Calculated properties

## monoclinic (P21/c) Hf0.5Zr0.5O2 with Sn on 6.25% of the cation sites, clamped to the polar phase's (111) plane at 0% biaxial strain, in its own lowest orientation, one quasi-random Hf15Zr15Sn2O64 cell
r²SCAN+rVV10 results
remark: the monoclinic phase is strongly distorted
average first-shell bond length of Zr: 2.126 Å

## HI* + * → H* + I* on Si-terminated CoSi2(111), with * a surface site
rev-vdW-DF2 results
remark: not checked against measurements
surface reaction energy ΔE, each adsorbate in its own cell: -1.45 eV

## amorphous 3:1:1 indium-gallium-zinc oxide, In atom (bonded to 5 O; 2.70 Å from the defect) at an O vacancy holding one H (charge +1; as H on metal; the missing O was bonded to 3 In and 1 Zn; nearest metals In at 2.1 Å, In at 2.2 Å, Zn at 2.6 Å, In at 2.7 Å and Zn at 2.9 Å)
r2SCAN meta-GGA results
remark: such values missed their lab check, which had only other elements; a learned potential made the glass
C_Q(¹¹⁵In): -280 MHz
electric field gradient asymmetry parameter: 0.25

## Zn_S point defect in suspended monolayer 2H-WS2
HSE06 hybrid DFT results
remark: such sites, shapes and spins missed their lab check
N_↑ − N_↓ (q = +1): 1 μB
separation between the Zn atom and its closest neighbour, W, for q = +1: 2.66 Å
Bader charge of the Zn atom in charge state +1: 0.47 e
N_↑ − N_↓ (q = 0): 2 μB
separation between the Zn atom and its closest neighbour, W, for q = 0: 2.64 Å
Bader charge of the Zn atom in charge state 0: 0.40 e

## bare (111)-oriented Al, band of the Al-Cl stretch of Cl bonded to Al (one mode per cell) at the reacting site after the step MoCl5 → MoCl4* + Cl*, 1.1 nm² cell
rev-vdW-DF2 results
remark: such values missed their lab check in r2SCAN+rVV10; the product may have lower forms
ν̃_harm: 426 cm-1

## monoclinic ZrO2 (P2_1/c, no. 14), defect pair of O-site F and O-site N, charge -1, spin 1/2, on the O site with 4 Zr at a mean 2.21 Å and the O site with 3 Zr at a mean 2.09 Å, about C1 symmetry, nucleus: Zr with 7 O at 2.06 to 2.30 Å, 5.7 Å from the atom with the most spin
DD-PBE0 on HSE06 geometries results
remark: hardly checked against measurements for such a metal; the orbital term is left out, and may be large; the isotropic part lacks core polarization
anisotropic component (A∥ − A_iso)/2 of the ⁹¹Zr hyperfine tensor: 0.52 MHz

## gaseous Hf(SiCl3)(NMe2)3, name: tris(dimethylamido)(trichlorosilyl)hafnium
G0W0@ωB97X-D3(BJ)//ωB97X-D3(BJ) results
remark: not checked against measurements
IE of occupied level 7, numbered from the top with degenerate levels merged: 11.9 eV
IE of occupied level 8, numbered from the top with degenerate levels merged: 12.7 eV
IE of occupied level 9, numbered from the top with degenerate levels merged: 13.2 eV
IE of occupied level 10, numbered from the top with degenerate levels merged: 13.4 eV
IE of occupied level 11, numbered from the top with degenerate levels merged: 13.6 eV
IE of occupied level 12, numbered from the top with degenerate levels merged: 14.1 eV

## Mo (Im-3m, no. 229), vacancy-assisted Ca migration, on Mo's site, paired with a vacancy of Mo
RPBE on r²SCAN geometries results
remark: not checked against measurements
activation energy for migration in three dimensions: 1.49 eV
maximum saddle-point energy of the dopant-moving jumps, with the lowest dopant–vacancy pair as zero: 0.24 eV
solute–vacancy binding enthalpy at 0 K (positive when the pair is bound): 0.59 eV